Simulation summary

At the RPBE level, SnSi3 (R3m, no. 160) (+1.5% uniaxial deformation along [0001]) shows an energy relative to the unstrained structure of 2.421 meV atom⁻¹ and a uniaxial stress σ (positive in tension) of 2.002 GPa.

At the CHGNet 0.3.0 (machine-learned potential) level, Nb6AsP5 (C2, no. 5) (+1% uniaxial deformation along [100]) shows an energy relative to the unstrained structure of 0.550 meV atom⁻¹ and a uniaxial stress σ (positive in tension) of 1.030 GPa.

According to DFT (PBEsol), PdNa2C2 (P-3m1, no. 164) (+1% (0001) biaxial strain) has an energy relative to the unstrained structure of 0.643 meV atom⁻¹ and a mean biaxial stress (tension positive) of 0.633 GPa.

At the SevenNet-l3i5 (machine-learned potential) level, NiPtCoFe3 (P4mm, no. 99) (-1% (001) biaxial strain) shows an energy relative to the unstrained structure of 1.387 meV atom⁻¹ and a mean biaxial stress (tension positive) of -1.978 GPa.

At the vdW-DF-cx level, Cs5Cl3Br2 (Cmmm, no. 65) (+1% uniaxial deformation along [010]) shows an energy relative to the unstrained structure of 0.315 meV atom⁻¹ and a uniaxial stress σ (positive in tension) of 0.283 GPa.

At the PBE+D3(BJ) level, MgNaAs (P4/nmm, no. 129) (+2.4% (001) biaxial strain) shows an energy relative to the unstrained structure of 6.503 meV atom⁻¹ and a mean biaxial stress (tension positive) of 1.729 GPa.

According to rigid-ion Morse (force field), ZnMgO2 (P-4m2, no. 115) (-1% (001) biaxial strain) has an energy relative to the unstrained structure of 0.544 meV atom⁻¹ and a mean biaxial stress (tension positive) of -0.755 GPa.

According to rigid-ion Morse (force field), ZrO2 (Pca21, no. 29) (-1.6% uniaxial deformation along [001]) has an energy relative to the unstrained structure of 3.964 meV atom⁻¹ and a uniaxial stress σ (positive in tension) of -6.907 GPa.

At the PET-OMat-S (machine-learned potential) level, Cs3Cu8Se6 (C2/m) (+1% biaxial strain in the (001) plane, other dimensions held) shows an energy relative to the unstrained structure of 1.223 meV atom⁻¹ and a mean biaxial stress (tension positive) of 0.844 GPa.

According to PET-OMat-S (machine-learned potential), Sc3In2Al3N8 (Cm) (+1.5% biaxial strain in the (010) plane) has an energy relative to the unstrained structure of 4.307 meV atom⁻¹ and a mean biaxial stress (tension positive) of 4.016 GPa.

According to r2SCAN meta-GGA, Co4GeSi3 (R3, no. 146) (+1.5% (0001) biaxial strain) has an energy relative to the unstrained structure of 6.232 meV atom⁻¹ and a mean biaxial stress (tension positive) of 6.035 GPa.

At the rigid-ion Morse (force field) level, rhombohedral TiBaO3 (R3m, no. 160) (-1% uniaxial deformation along [0001]) (remark: doubtful) shows an energy relative to the unstrained structure of 1.249 meV atom⁻¹ and a uniaxial stress σ (positive in tension) of -3.130 GPa.